Calculated properties

Formula	Symmetry	Functional	Result	observed
Na2BeNF	P6_3/mmc	DFT (r2SCAN)	density 2.78 g/cm³; cohesive energy 3.87 eV/atom	-
GdTh2Sb3	P6_3/mmc	r2SCAN+rVV10	density 8.59 g/cm³; energy above competing phases 36 meV/atom; cohesive energy 5.38 eV/atom; states at Fermi level 0.42 per eV per atom	-
FeIrBr6	P-31c	r2SCAN+U+rVV10	density 5.68 g/cm³; energy above competing phases -3 meV/atom	-
Rb2CoPdF6	C2/m	r2SCAN+U	density 4.72 g/cm³; energy above competing phases 44 meV/atom	-
K3FeO4	Fmm2	DFT (r2SCAN)	density 2.88 g/cm³; cohesive energy 3.91 eV/atom	-
spinel CuZr2S4	-	r2SCAN+rVV10	density 4.46 g/cm³; energy above competing phases -5 meV/atom; cohesive energy 5.61 eV/atom; states at Fermi level 0.38 per eV per atom	-
CeRu4B4	P4_2/nmc	DFT (r2SCAN)	density 9.25 g/cm³; energy above competing phases 40 meV/atom; cohesive energy 6.51 eV/atom; states at Fermi level 0.20 per eV per atom	-
TbHO	Pnma	DFT (PBE)	density 7.80 g/cm³; energy above competing phases 38 meV/atom	-
Sc2Mn	I4/mcm	DFT (PBE)	density 4.03 g/cm³; energy above competing phases 109 meV/atom; cohesive energy 4.00 eV/atom; states at Fermi level 1.25 per eV per atom	-
AcNpO4	P21/c	DFT (r2SCAN)	density 9.30 g/cm³; energy above competing phases -36 meV/atom; cohesive energy 6.77 eV/atom	-
Li4HgO3	P-1	DFT (r2SCAN)	density 5.52 g/cm³; energy above competing phases 74 meV/atom; cohesive energy 3.51 eV/atom	-
SrPbO3	R-3	DFT (r2SCAN)	density 7.15 g/cm³; energy above competing phases 27 meV/atom; cohesive energy 4.53 eV/atom	SrPbO3 (perovskite, Pnma): density 7.828 g/cm³ (from unit-cell volume)